DFT results

formula  theory  remark  result
R-3m PdCoO2(01-12) on Im-3m W(110), fit 2  r2SCAN+rVV10  -  separation work 3.50 J m-2; closest atomic contact across the interface 1.97 Å; contact potential difference Φ(PdCoO2) − Φ(W) 0.0392 eV
Fm-3m PbTe(100) on R-3m NaRhO2(10-14)  r2SCAN+rVV10  -  separation work 0.840 J m-2; closest atomic contact across the interface 2.69 Å; interface dipole Δ 0.0897 eV
amorphous SiO2/HfO2 gate stack with 75% V–25% Mg oxide dipole layer  r2SCAN  a learned potential made the glass  ΔVth -0.154 V; thickness increase 3.09 Å; formation energy per cation from the crystalline oxide -0.192 eV
BN on MgAl2S4  r2SCAN+rVV10  -  adhesion energy 14.0 meV Å⁻²; interlayer distance 3.58 Å; interface dipole Δ -0.0599 eV
P-4m2 HgCdTe2(100) [zincblende (110)] grown on Fm-3m Na2S(110)  r2SCAN+rVV10  -  separation work 0.792 J m-2; closest atomic contact across the interface 2.60 Å; interface dipole Δ 1.49 eV
Sn(100) deposited on La2O3(0001)  r2SCAN+rVV10 with HSE06 band edges  -  n-type Schottky barrier height 1.95 eV
Pnna BiTaO4(110)/C2/c BiVO4(110) interface  r2SCAN+rVV10 with HSE06 band edges  -  barrier height for holes going from BiTaO4 to BiVO4 -0.615 eV; barrier height for electrons going from BiVO4 to BiTaO4 0.460 eV
P-3m1 Sb2Te(0001) grown on R-3m Bi2Te2Se(0001)  r2SCAN+rVV10  this method failed a lab check: work of separation  separation work 0.374 J m-2
P4/nmm LaOCl(001) grown on I-42d CuInSe2(101)  r2SCAN+rVV10  -  separation work 0.162 J m-2; closest atomic contact across the interface 3.27 Å; interface dipole Δ -0.0772 eV
Os on InAlP2(110)  r2SCAN  -  interfacial energy σ 1.81 J m-2
P-62m Pt2Ge(10-10) grown on Fm-3m Cu(111), fit 3  r2SCAN+rVV10  -  separation work 3.16 J m-2; closest atomic contact across the interface 2.42 Å; contact potential difference Φ(Pt2Ge) − Φ(Cu) 0.224 eV
β-Al1.25In0.25Ga0.5O3/β-AlGaO3 grown on β-Ga2O3(−201)  a dielectric-dependent hybrid + spin-orbit coupling  this method failed a lab check: barrier for holes  barrier height for holes going from β-Al1.25In0.25Ga0.5O3 to β-AlGaO3 0.0657 eV